[DFT (PBEsol)] Ti₂Pt intermetallic (I4/mmm, no. 139), neutral oxygen in an interstitial position, 27-atom cell: density of states N(E) averaged over approximately EF ± 0.4 eV = 0.724 states/eV per atom
[r2SCAN meta-GGA] Ca2PbSnO6 (P21/c): electron effective mass m* = 0.47 mₑ
[r²SCAN+rVV10] sodium scandium thallium chloride Na₂ScTlCl₆ (R3, no. 146), neutral scandium-on-thallium antisite defect, 40-atom cell: total magnetic moment per cell = 2 μB, maximum local spin moment = 0.684 μB
[PET-MAD-S 1.6 (machine-learned potential)] radium zirconium oxide Ra₂ZrO₄ (I4/mmm, no. 139) (remark: without LO-TO splitting): highest optical phonon frequency at Γ = 491 1/cm
[DFT (PBEsol)] tantalum tungsten boride TaW₂B₄ (Immm, no. 71) (remark: doubtful: it relaxed to a cell whose proportions differ from the given one's by over 8%): cell volume per atom = 9.7 Å³ per atom
[HSE06 hybrid DFT] Pt4S3Se5, N substituting for Se (site 4 of 5) in a sheet, 6.67% N: calculated width of the largest electronic gap close to EF = 1.287 eV, calculated HOMO-LUMO energy gap ΔEHL = 0.000 eV
[MS-B86bl] CrPd5Ru3 (Imm2) (remark: doubtful: it includes the strain energy of another functional's geometry): ΔH_mix relative to CrRu₈ (I4/mmm) and CrPd₈ (I4/mmm) = 132.6 meV per atom
[AM05] indium aluminum antimonide InAl₅Sb₆ (P3m1, no. 156), neutral aluminum vacancy (site 1 of 5), 48-atom cell: calculated width of the largest electronic gap close to EF = 0.619 eV, calculated HOMO-LUMO energy gap ΔEHL = 0.000 eV
[HSE12] lutetium scandium oxide(100) surface (Pnma, no. 62), 8.4 Å film (remark: doubtful: it includes the strain energy of another functional's geometry): surface energy = 1.47 J m-2
[HSE06 hybrid DFT] TaRb₃S₂Se₂ (Fmm2, no. 42), neutral selenium vacancy, 32-atom cell: calculated width of the largest electronic gap close to EF = 2.126 eV, calculated HOMO-LUMO energy gap ΔEHL = 1.315 eV
[r2SCAN meta-GGA] Ir₂Rh intermetallic (Immm, no. 71): cell volume per atom = 14.0 Å³ per atom
[DFT (PBEsol)] TiNi9Si2 (P4/mmm), neutral Ti vacancy, 48-atom cell, from the pure elements: formation energy E_f = 4.05 eV